Within DD-PBE0 on HSE06 geometries, a Ca–F defect pair (CaAl–FO) in alpha-Al2O3 (charge -1, spin 1/2, about C1 symmetry, nucleus: Ca with 5 O at 2.08 to 2.36 Å and 1 F at 2.09 Å, part of the defect, 3.23 Å from the atom with the most spin) (remark: this charge is never the stable one) is found to have a quadrupole coupling eQVzz/h of ⁴³Ca of -5.55 MHz and a net spin on the atom (in its Voronoi cell) of 0.117 electrons.